Calculated properties

| compound | symmetry | case | theory | remark | result |
|---|---|---|---|---|---|
| wurtzite AlN | - | Ga-vacancy pair (GaAl–VN), M_tot = 0 μ_B at q = -1, M_tot = 1 μ_B at q = -2, metastable state at q = -1 | DFT (r2SCAN) | a lower electronic state was found; such values missed their lab check | photoluminescence linewidth at 0 K for recombination of a valence-band hole with the defect in charge state -2 0.46 eV |
| rhombohedral LaAlO3 | R-3c | Cu on Al's site, net spin 1 μB at charge -1 and 0 μB at charge -2 | DD-r2SCAN | such values missed their lab check | photoluminescence linewidth at 0 K for recombination of a valence-band hole with the defect in charge state -2 0.56 eV |
| c-Si | - | Al-Pt pair (AlSi–PtSi), spin magnetic moments of 1 and 0 μB in charge states 0 and -1, respectively | hybrid DFT (HSE06) | the spin is unsure; such values missed their lab check | spectral width of the emission at T = 0 K (e⁻ capture, initial q = 0) 0.12 eV; photoluminescence linewidth at 0 K for recombination of a valence-band hole with the defect in charge state -1 0.10 eV |
| sapphire (Al2O3) | - | As substituting for Al (AsAl), spin magnetic moments of 1 and 0 μB in charge states +1 and 0, respectively | DFT (r2SCAN) | one charge is never the lowest (negative U); such values missed their lab check | spectral width of the emission at T = 0 K (e⁻ capture, initial q = +1) 0.83 eV; photoluminescence linewidth at 0 K for recombination of a valence-band hole with the defect in charge state 0 0.71 eV |
| 4H-SiC | P63mc | P on C's site next to interstitial H, on the quasi-cubic site of C, net spin 1 μB at charge +1 and 0 μB at charge 0, in a metastable form at charge +1 | DD-r2SCAN | one charge is never the lowest (negative U); such values missed their lab check | spectral width of the emission at T = 0 K (e⁻ capture, initial q = +1) 0.60 eV |
| α-quartz SiO2 | P3221 | Zr on Si's site next to a vacancy of O, net spin 1 μB at charge +1 and 0 μB at charge 0 | DFT (r2SCAN) | one charge is never the lowest (negative U); such values missed their lab check | spectral width of the emission at T = 0 K (e⁻ capture, initial q = +1) 0.70 eV |
| rutile SnO2 | P42/mnm | vanadium (V, which isn't a vacancy) on Sn's site, net spin 1 μB at charge 0 and 2 μB at charge -1 | hybrid DFT (HSE06) | such values missed their lab check | photoluminescence linewidth at 0 K for recombination of a valence-band hole with the defect in charge state -1 0.58 eV |
| CuAu-I ordered In0.5Ga0.5As | - | Re substituting for Ga (ReGa), spin magnetic moments of 1 and 0 μB in charge states +1 and 0, respectively | DD-r2SCAN | such values missed their lab check | spectral width of the emission at T = 0 K (e⁻ capture, initial q = +1) 0.09 eV; photoluminescence linewidth at 0 K for recombination of a valence-band hole with the defect in charge state 0 0.09 eV |
| β-Si3N4 | P63/m | C on Si's site next to Ti on Si's site, net spin 0 μB at charge -2 and 1 μB at charge -3, in a metastable form at charge -2 | hybrid DFT (HSE06) | it has rearranged away from the named sites; such values missed their lab check | photoluminescence linewidth at 0 K for recombination of a valence-band hole with the defect in charge state -3 0.55 eV |
| B4 ZnO | - | N-vacancy pair (NO–VZn), M_tot = 1 μ_B at q = 0, M_tot = 2 μ_B at q = -1, metastable state at q = 0 | hybrid DFT (HSE06) | one charge is never the lowest (negative U); may be a broken-symmetry spin state; such values missed their lab check | spectral width of the emission at T = 0 K (e⁻ capture, initial q = 0) 0.44 eV |
| A-La2O3 | - | Bi substituting for La (BiLa), spin magnetic moments of 1 and 0 μB in charge states -1 and -2, respectively | DFT (r2SCAN) | one charge is never the lowest (negative U); the same atoms are lower as another defect; the host also self-traps holes; such values missed their lab check | photoluminescence linewidth at 0 K for recombination of a valence-band hole with the defect in charge state -2 0.42 eV |
| rutile GeO2 | P42/mnm | W on Ge's site, net spin 1 μB at charge +1 and 2 μB at charge 0 | HISS | such values missed their lab check | photoluminescence linewidth at 0 K for recombination of a valence-band hole with the defect in charge state 0 0.66 eV |
| h-BN | P63/mmc | Al on B's site, net spin 1 μB at charge -1 and 0 μB at charge -2 | DD-r2SCAN | one charge is never the lowest (negative U); such values missed their lab check | photoluminescence linewidth at 0 K for recombination of a valence-band hole with the defect in charge state -2 0.63 eV |
| cubic Y2O3 | Ia-3 | Sb on Y's site, on the Y site with 6 O neighbours at a mean 2.28 Å, net spin 0 μB at charge 0 and 1 μB at charge -1, in a metastable form at charge -1 | HISS | one charge is never the lowest (negative U); the host also self-traps holes; such values missed their lab check | photoluminescence linewidth at 0 K for recombination of a valence-band hole with the defect in charge state -1 0.50 eV |
| monoclinic ZrO2 | P21/c | Ag on Zr's site, net spin 0 μB at charge -1 and 1 μB at charge -2 | hybrid DFT (HSE06) | the host also self-traps holes; such values missed their lab check | photoluminescence linewidth at 0 K for recombination of a valence-band hole with the defect in charge state -2 0.49 eV |
| bixbyite In2O3 | Ia-3, #206 | Ga-vacancy pair (GaIn–VIn), In sites with 6 O ligands, mean bond length 2.19 Å, and 6 O ligands, mean bond length 2.19 Å, net spin moment 2 μB when the charge is +1 and 1 μB when it is 0 | hybrid DFT (HSE06) | the same atoms are lower as another defect; such values missed their lab check | spectral width of the emission at T = 0 K (e⁻ capture, initial q = +1) 0.48 eV |
| monoclinic HfO2 | P21/c, #14 | W in an interstitial position (W_i), spin magnetic moments of 1 and 0 μB in charge states -3 and -4, respectively | DD-r2SCAN | one charge is never the lowest (negative U); the host also self-traps holes; such values missed their lab check | photoluminescence linewidth at 0 K for recombination of a valence-band hole with the defect in charge state -4 0.38 eV |
| anatase TiO2 | I41/amd, #141 | Ni substituting for Ti (NiTi), spin magnetic moments of 1 and 2 μB in charge states -1 and -2, respectively | hybrid DFT (HSE06) | a lower electronic state was found; such values missed their lab check | spectral width of the emission at T = 0 K (e⁻ capture, initial q = -1) 0.63 eV |
| alpha-GaN | - | Ca-Mn pair (CaGa–MnGa), spin magnetic moments of 2 and 3 μB in charge states +1 and 0, respectively | hybrid DFT (HSE06) | such values missed their lab check | spectral width of the emission at T = 0 K (e⁻ capture, initial q = +1) 0.51 eV |
| HfSiO4 | I41/amd | Ti on Hf's site, net spin 1 μB at charge -1 and 2 μB at charge -2 | HISS | such values missed their lab check | photoluminescence linewidth at 0 K for recombination of a valence-band hole with the defect in charge state -2 0.58 eV |
| β-Ga2O3 | C2/m, #12 | S-vacancy pair (SO–VGa), Ga site of CN 4 (mean Ga–O 1.84 Å) plus O site of CN 4 (mean O–Ga 2.01 Å), net spin 1 μB at charge +2, 0 μB at charge +1, metastable at charges +2 and +1 | HISS | it has rearranged away from the named sites; one charge is never the lowest (negative U); the same atoms are lower as another defect; the host also self-traps holes; such values missed their lab check | photoluminescence linewidth at 0 K for recombination of a valence-band hole with the defect in charge state +1 0.55 eV |
| HfZrO4 | Pc | S on O's site, on the O site with 2 Hf + 1 Zr neighbours at a mean 2.11 Å, net spin 1 μB at charge +3 and 0 μB at charge +2, in a metastable form at charge +2 | hybrid DFT (HSE06) | one charge is never the lowest (negative U); such values missed their lab check | spectral width of the emission at T = 0 K (e⁻ capture, initial q = +3) 0.65 eV |
| C-type Sc2O3 | - | vacant Sc site (VSc), on Sc bonded to 6 O at 2.12 Å on average, magnetization 0 μB per cell at charge +1 and 1 μB per cell at charge 0 | DD-r2SCAN | the spin is unsure; may be a broken-symmetry spin state; such values missed their lab check | spectral width of the emission at T = 0 K (e⁻ capture, initial q = +1) 0.63 eV |
| C | Fd-3m | B on C's site next to interstitial H, net spin 1 μB at charge -1 and 0 μB at charge -2 | DFT (r2SCAN) | the pair isn't bound at some charges; one charge would lose its carrier to a band; such values missed their lab check | photoluminescence linewidth at 0 K for recombination of a valence-band hole with the defect in charge state -2 0.27 eV |